Computed values

Ge$_{11}$AsSi$_{4}$ [Cm, monoclinic], dopant pair: middle | DFT (r2SCAN) (remark: doubtful: it includes the strain energy of another functional's geometry) | defect–defect interaction energy (negative if attractive): 0.037 eV